Simulation summary

TlRbSe [F-43m]
functional: DFT (PBEsol)
E_f: -0.62 eV per atom

Ag3Si2 [R-3m]
functional: r2SCAN meta-GGA
E_f: 0.34 eV per atom